Simulation summary

Li3BiO4 (Pmn21) / DFT (PBE) / E_form -1.55 eV per atom
MgAgN (F-43m) / DFT (PBE) / E_form 0.25 eV per atom
Cu2TlS2 (I4/mmm) / DFT (PBEsol) (remark: doubtful: it includes the strain energy of another functional's geometry) / E_form -0.27 eV per atom
Li2FeP2Se6 (P312) / DFT (PBE) (remark: doubtful: it includes the strain energy of another functional's geometry) / E_form -0.42 eV per atom
CaGeCS (Pmm2) / DFT (PBEsol) / E_form -0.09 eV per atom
GaB7N4As4 (Pmm2) / DFT-LDA (remark: doubtful: it includes the strain energy of another functional's geometry) / E_form -0.16 eV per atom
Sc2In2AlN5 (Imm2) / DFT-LDA / E_form -1.18 eV per atom
Mg3Zn5O8 (P3m1), P3m1 order with 38% unlike pairs / MACE-MPA-0+D3(BJ) (machine-learned potential) / E_form -2.05 eV per atom